DFT results

When Nb2O5 (diniobium pentoxide) (C2/m, #12) ([100]–[010] shear strain: +2.25%) is calculated with HSE06 hybrid DFT, the average nearest-neighbour interatomic distance is 1.843 Å, the shortest Nb–neighbor distance in the first coordination shell is 1.805 Å and the longest Nb–neighbour distance in the first coordination sphere is 2.121 Å.

When the tantalum manganese oxide Ta3MnO8 (Cm, #8) (lattice parameters set to V3MnO8 values) is calculated with r2SCAN meta-GGA, the average nearest-neighbour interatomic distance is 1.899 Å and the mean distance between the Ta site and its first-shell neighbors is 1.972 Å.

We ran r2SCAN meta-GGA on intermetallic V5Nb3 (P4/mmm, #123) (lattice parameters set to V5Mo3 values) and found that its average nearest-neighbour interatomic distance is 2.596 Å and its mean distance d_avg of the 8 nearest atoms from the Nb site is 2.670 Å.

When In7PAs4Sb2 (R3m, #160) (+4.5% (10-10) biaxial strain, out-of-plane dimension fixed) is calculated with r2SCAN meta-GGA, the average nearest-neighbour interatomic distance is 2.728 Å, the shortest In–neighbor distance in the first coordination shell is 2.648 Å and the longest In–neighbour distance in the first coordination sphere is 2.965 Å.

When Sr2CaMgCu4Sb4 (C2/m, #12) (+1% (001) biaxial strain, out-of-plane dimension fixed) is calculated with r2SCAN meta-GGA, the average nearest-neighbour interatomic distance is 2.797 Å, the shortest Mg–neighbor distance in the first coordination shell is 3.089 Å and the longest Mg–neighbour distance in the first coordination sphere is 3.239 Å.

When a 2D form of B2NSb (under an in-plane biaxial strain of +2.25%) is calculated with r2SCAN meta-GGA, the average nearest-neighbour interatomic distance is 1.663 Å, the thickness between the outermost atoms is 2.664 Å, the shortest N–neighbor distance in the first coordination shell is 1.473 Å and the longest N–neighbour distance in the first coordination sphere is 1.484 Å.

When intermetallic AgPd5AlGa (I4mm, #107) (lattice parameters set to MgPd5AlGa values) is calculated with r2SCAN meta-GGA, the average nearest-neighbour interatomic distance is 2.636 Å and the mean distance d_avg of the 12 nearest atoms from the Ag site is 2.860 Å.

When Ga2Al4N3As3 (Cm) (+2% uniaxial strain along [010], other dimensions held) is calculated with r2SCAN meta-GGA, the average nearest-neighbour interatomic distance is 2.069 Å, the shortest As–neighbor distance in the first coordination shell is 2.316 Å and the longest As–neighbour distance in the first coordination sphere is 2.497 Å.